First-principles data

Task: estimate the HSE06 result for PbCd3Se2S2 in Cm, #8.
Answer: enthalpy of formation -0.66 eV atom⁻¹

Q: What does PBEsol give for CsAgBr3 in I4/mmm?
A: The enthalpy of formation is -1.08 eV atom⁻¹.

Task: estimate the r²SCAN result for Pb2SSe in I41/amd, #141.
Answer: enthalpy of formation -0.68 eV atom⁻¹

Q: What does LDA give for TiCu2Al in Fm-3m (remark: doubtful: it includes the strain energy of another functional's geometry)?
A: The enthalpy of formation is -0.33 eV atom⁻¹.

Q: What does PBEsol give for MnSn4Se5 in I4, #79?
A: The enthalpy of formation is -0.39 eV atom⁻¹.

Task: estimate the PBEsol result for Pb6SSe5 in C2/m.
Answer: enthalpy of formation -0.53 eV atom⁻¹

Q: What does LDA give for a sheet of NbSnS2Se2 in C2/m (1 layer) (remark: doubtful: it includes the strain energy of another functional's geometry)?
A: The enthalpy of formation is -0.60 eV atom⁻¹.

Q: What does MACE-MPA-0 (machine-learned potential) give for Zr5RuCo4 in P4/mmm, #123?
A: The enthalpy of formation is -0.35 eV atom⁻¹.

Task: estimate the PBEsol result for Sr3CaPd4Cu2Ge6 in Cm, #8.
Answer: enthalpy of formation -0.62 eV atom⁻¹

Q: What does r²SCAN give for TiAlBrCl5 in P1, #1?
A: The enthalpy of formation is -1.68 eV atom⁻¹.

Task: estimate the HSE06 result for BaSe3 in Cmcm, #63.
Answer: enthalpy of formation -1.15 eV atom⁻¹

Q: What does r²SCAN give for Ta5Sb4 in I4/m, #87?
A: The enthalpy of formation is -0.20 eV atom⁻¹.

As measured, MnAl3 (phase not stated) has a formation enthalpy of -15.3 kcal/mol (298 K).
Task: estimate the r2SCAN+rVV10 result for MnAl3 in P42/mnm, #136 (remark: doubtful: it includes the strain energy of another functional's geometry).
Answer: enthalpy of formation -0.13 eV atom⁻¹

Task: estimate the PBEsol result for Sc5RhAu4 in P4/mmm.
Answer: enthalpy of formation -0.85 eV atom⁻¹

Task: estimate the HSE06 result for Cd3TeSe2 in C2, #5 (remark: doubtful: it includes the strain energy of another functional's geometry).
Answer: enthalpy of formation -0.58 eV atom⁻¹

Task: estimate the MACE-MPA-0 (machine-learned potential) result for CoPd in R-3m, #166.
Answer: enthalpy of formation 0.05 eV atom⁻¹

Q: What does rev-vdW-DF2 give for Mn2Co3Ni3 in P4mm (remark: doubtful: it includes the strain energy of another functional's geometry)?
A: The enthalpy of formation is -0.01 eV atom⁻¹.

Task: estimate the HSE06 result for MnIr2Ni6 in P-1, #2 (remark: not the ground state; doubtful: it includes the strain energy of another functional's geometry).
Answer: enthalpy of formation -0.12 eV atom⁻¹

Q: What does SG4 give for HgTl in Pm-3m, #221?
A: The enthalpy of formation is -0.02 eV atom⁻¹.

Task: estimate the PET-OMat-S (machine-learned potential) result for Ta2NiPd11Al2 in I4/mmm.
Answer: enthalpy of formation -0.58 eV atom⁻¹

Q: What does optPBE-vdW give for KAuSe in Cmcm (remark: doubtful: it includes the strain energy of another functional's geometry)?
A: The enthalpy of formation is -0.78 eV atom⁻¹.

Q: What does MACE-MPA-0 (machine-learned potential) give for BiAlO3 in Pcca, #54?
A: The enthalpy of formation is -2.26 eV atom⁻¹.

Task: estimate the LDA result for Zr3V3C in Fd-3m, #227 (remark: doubtful: it includes the strain energy of another functional's geometry).
Answer: enthalpy of formation -0.20 eV atom⁻¹

Task: estimate the LDA result for Y5RhAu4 in P4/mmm, #123 (remark: doubtful: it includes the strain energy of another functional's geometry).
Answer: enthalpy of formation -0.87 eV atom⁻¹

Task: estimate the optB88-vdW result for Nb6VPt in I4/mmm (remark: doubtful: it includes the strain energy of another functional's geometry).
Answer: enthalpy of formation -0.16 eV atom⁻¹

Q: What does PBEsol give for Hf3ZrSe6 in R-3?
A: The enthalpy of formation is -1.32 eV atom⁻¹.

Task: estimate the r2SCAN+SOC result for HfZrBi in I4mm, #107.
Answer: enthalpy of formation -0.23 eV atom⁻¹

Q: What does r²SCAN give for Y4Mg6Si3Ge in P1?
A: The enthalpy of formation is -0.51 eV atom⁻¹.

Task: estimate the r2SCAN+rVV10 result for Mg4MnPd5 in P4/mmm, #123 (remark: not the ground state).
Answer: enthalpy of formation -0.66 eV atom⁻¹

Task: estimate the SCAN+rVV10 result for KInI3 in R3 (remark: doubtful: it includes the strain energy of another functional's geometry).
Answer: enthalpy of formation -1.17 eV atom⁻¹

Q: What does PBEsol give for NbVMo3 in Cmcm, #63?
A: The enthalpy of formation is -0.10 eV atom⁻¹.

Task: estimate the SevenNet-l3i5 (machine-learned potential) result for Mo2CoRh3Cu2 in C222, #21.
Answer: enthalpy of formation -0.08 eV atom⁻¹